compound, symmetry, theory, average volume per atom [Å³/atom]
tetragonal Al2 Se4 Te1, #87, r2SCAN, 26.9